Computed values

Formula & Space group & System & Theory & Average DOS within approximately ±0.4 eV of the Fermi level [states/eV per atom] & Spin polarisation in the vicinity of the Fermi level [%] & Total spin moment m$_{s}$ of the cell [μB] & Largest on-site spin moment [μB] \\
\hline
orthorhombic MgV$_{2}$O$_{4}$ & Imma & substitutional N impurity at the O site (N$_{O}$) (next to 2 Mg and 2 V), 1 in 16 & r2SCAN & 0.299 & 99.95 & 15 & 1.807 \\